Computed values

With transition-state theory on rev-vdW-DF2//r2SCAN+rVV10, we obtain for RuO4 adsorbed on a full inhibitor layer of butyltrihydroxysilane (bound by Si(nBu)(OH)3 → SiC4H11O3* + ½ H2; 5.6 per nm²) on clean TiN(100) (1.78 nm² periodic slab, gas held at 10 Pa) (remark: not checked against measurements; with estimated vibrations) a log10 of the equilibrium fractional coverage by the intact molecule, ignoring reactions (250 °C) of -7.6.
Calculations on GaCl3 adsorbed on a full inhibitor layer of (dimethylamino)trimethylsilane (bound by SiMe3(NMe2) + H* → SiC3H9* + C2H7N; 2.8 per nm²), less one molecule per cell, on amorphous SiO2 with 4.1 OH per nm² (1.45 nm² cell, gas at 10 Pa) with transition-state theory on HSE06-D3(BJ)//r2SCAN+rVV10 (remark: not checked against measurements; one patch of a glass that a learned potential made; the slab has a lower form; with estimated vibrations) yield a log10 of the equilibrium fractional coverage by the intact molecule, ignoring reactions (250 °C) of -2.7.
With transition-state theory on HSE06-D3(BJ)//r2SCAN+rVV10, we obtain for trimethylgallium adsorbed on a full inhibitor layer of (dimethylamino)trimethylsilane (bound by SiMe3(NMe2) + H* → SiC3H9* + C2H7N; 2.5 per nm²), less one molecule per cell, on amorphous HfO<sub>2</sub> surface bearing 6.7 OH groups per nm² (1.19 nm² periodic slab, gas held at 10 Pa) (remark: not checked against measurements; one patch of a glass that a learned potential made; with estimated vibrations) a log10 of the equilibrium fractional coverage by the intact molecule, ignoring reactions (250 °C) of -4.3.
With transition-state theory on optB88-vdW//r2SCAN+rVV10, we obtain for pentakis(dimethylamido)tantalum adsorbed on a full inhibitor layer of butanethiol (bound by BuSH → C4H9S* + ½ H2; 6.1 per nm²) on bare W(110) (1.48 nm² cell, gas at 10 Pa) (remark: not checked against measurements; with estimated vibrations) a log10 of the equilibrium fractional coverage by the intact molecule, ignoring reactions (250 °C) of -9.5.